Task: estimate the MACE-MPA-0 (machine-learned potential) result for R8 Ge ((0001) in-plane biaxial strain of +2.4%, no out-of-plane cell relaxation).
Answer: strain energy Es 11.30 meV atom⁻¹ and ⟨σ∥⟩ (tension positive) 3.269 GPa

Task: estimate the DFT (PBEsol) result for beta′-AgZn [Pm-3m] (-2.25% biaxial strain in the (001) plane, other dimensions held) (remark: doubtful).
Answer: strain energy Es 15.36 meV atom⁻¹

Q: What does r²SCAN+rVV10 give for antiperovskite Ca3PbO [Pm-3m, No. 221] (+2% [110] uniaxial strain, lateral dimensions fixed)?
A: The strain energy Es is 3.667 meV atom⁻¹ and the axial stress under uniaxial loading (tensile positive) is 2.424 GPa.

Q: What does DFT (PBEsol) give for ordered Rb2K0.5Na0.5AuO [P4/mmm, No. 123] (under biaxial strain of -1.5% in the (001) plane)?
A: The strain energy Es is 2.182 meV atom⁻¹ and the ⟨σ∥⟩ (tension positive) is -0.733 GPa.

Task: estimate the DFT (PBEsol) result for ordered In0.8Ga0.2P0.6Sb0.4 [R3m, No. 160] (under biaxial strain of +1.5% in the (0001) plane).
Answer: strain energy Es 4.039 meV atom⁻¹ and ⟨σ∥⟩ (tension positive) 1.546 GPa

Q: What does MACE-MPA-0 (machine-learned potential) give for Nb1 O6 Sr2 Ti1 [P4/mmm, No. 123] (under biaxial strain of -0.8% in the (110) plane)?
A: The strain energy Es is 1.618 meV atom⁻¹ and the ⟨σ∥⟩ (tension positive) is -2.527 GPa.

Q: What does PET-OMAD-S (machine-learned potential) give for tetragonal HfO2 (under biaxial strain of -2% in the (001) plane)?
A: The strain energy Es is 16.20 meV atom⁻¹ and the ⟨σ∥⟩ (tension positive) is -12.44 GPa.

Q: What does PET-OMat-S (machine-learned potential) give for Ge3Si3N8 [P-6] (+3.6% biaxial strain in the (0001) plane)?
A: The strain energy Es is 40.09 meV atom⁻¹ and the ⟨σ∥⟩ (tension positive) is 14.61 GPa.

Task: estimate the DFT (PBEsol) result for Al1 I1 Li1 P1 [P6_3mc, No. 186] (under biaxial strain of -1% in the (0001) plane).
Answer: strain energy Es 1.076 meV atom⁻¹ and ⟨σ∥⟩ (tension positive) -0.647 GPa

Q: What does PET-OMAD-S+D3(BJ) (machine-learned potential) give for ordered Ta1.5Nb0.5O5 [Amm2, No. 38] (under biaxial strain of -2.4% in the (001) plane)?
A: The strain energy Es is 9.983 meV atom⁻¹ and the ⟨σ∥⟩ (tension positive) is -4.001 GPa.

Q: What does DFT (PBEsol) give for ordered Hg0.5Zn0.5S [R3m, No. 160] (under biaxial strain of -2.4% in the (11-20) plane)?
A: The strain energy Es is 8.719 meV atom⁻¹ and the ⟨σ∥⟩ (tension positive) is -2.516 GPa.

Task: estimate the DFT (PBEsol) result for Hf1 Nb1 O8 Zr2 [Pmm2, No. 25] (-1.5% axial strain in the [100] direction).
Answer: strain energy Es 2.080 meV atom⁻¹ and axial stress under uniaxial loading (tensile positive) -4.063 GPa

Task: estimate the PET-OMat-S (machine-learned potential) result for Bi1 Ge1 Sb1 Te4 [C2/m, No. 12] (under biaxial strain of +2% in the (001) plane).
Answer: strain energy Es 3.525 meV atom⁻¹ and ⟨σ∥⟩ (tension positive) 0.943 GPa

Q: What does DFT (PBEsol) give for a sheet of ordered Hf0.5Zr0.5Se3 (under an in-plane biaxial strain of +1%)?
A: The strain energy Es is 1.696 meV atom⁻¹ and the average in-plane stress (tensile positive) is 1.159 N/m.

Q: What does DFT-LDA give for Al1 O6 Sc1 Y2 [P-6m2, No. 187] (under biaxial strain of +0.5% in the (0001) plane)?
A: The strain energy Es is 0.536 meV atom⁻¹ and the ⟨σ∥⟩ (tension positive) is 1.390 GPa.

Task: estimate the DFT (PBEsol) result for Co1 Fe6 Pt1 [P4/mmm, No. 123] (under biaxial strain of -3% in the (110) plane) (remark: doubtful).
Answer: strain energy Es 16.04 meV atom⁻¹